Simulation summary

| crystal | case | functional | result | observed |
|---|---|---|---|---|
| 8H-zinc(II) sulfide | -4.5% biaxial strain in the (0001) plane | DFT-PBEsol | lowest optical phonon at the zone centre (negative if imaginary) 27.84 cm⁻¹; mean electronic relative permittivity 6.143; long-wavelength refractive index (mean over directions) 2.478; birefringence (extraordinary less ordinary index) 0.099 | unstrained ZnS (cubic, F-43m): electronic permittivity = 5.13; unstrained ZnS (phase not stated): refractive index = 2.37 (bulk value); unstrained ZnS (wurtzite, P63mc): size of the birefringence = 0.004 (single crystal, at 1400 nm) |
| wurtzite mercuric telluride | - | DFT-PBEsol | lowest optical phonon at the zone centre (negative if imaginary) 17.52 cm⁻¹ | - |